| formula | method | remark | energy barrier for the surface reaction from the adsorbed initial state [eV] | apparent activation energy relative to the gas-phase reactant [eV] |
|---|---|---|---|---|
| reaction Al(CH3CH(CH2)CH3)2(EtCp)* → Al(CH3CH(CH2)CH3)(EtCp)* + CH3CH(CH2)CH3* on Al/Co-terminated CoAl(110) | r2SCAN+rVV10//rev-vdW-DF2 | the same calculation in rev-vdW-DF2 missed its lab check; the program warned about an electronic state; the slab's lower magnetic state isn't used | 0.25 | -3.30 |